Computed values

Q: What does DFT-HSE06 give for Mg on C's site next to Si on C's site in C [Fd-3m] (charge -1, spin 1/2, about Cs symmetry, nucleus: C with 4 C at 1.55 to 1.58 Å, 2.56 Å from the atom with the most spin, mean of 2 alike)?
A: The isotropic ¹³C hyperfine coupling a is 17.1 MHz, the axial ¹³C hyperfine coupling b (A∥ = a + 2b) is 1.51 MHz, the net spin on the atom (in its Voronoi cell) is 0.012 electrons, the net s spin on the atom (in its PAW sphere) is 0.002 electrons and the net p spin on the atom (in its PAW sphere) is 0.007 electrons.

Task: estimate the DD-PBE0 on HSE06 geometries result for the Ga_Si–C_i complex in 4H-silicon carbide [P63mc] (4H polytype, charge 0, spin 1/2, on the quasi-cubic site of Si, about Cs symmetry, nucleus: C with 4 Si at 1.86 to 1.90 Å, 3.02 Å from the atom with the most spin, mean of 2 alike).
Answer: isotropic ¹³C hyperfine coupling a 11.2 MHz, axial ¹³C hyperfine coupling b (A∥ = a + 2b) 1.92 MHz and net spin on the atom (in its Voronoi cell) 0.018 electrons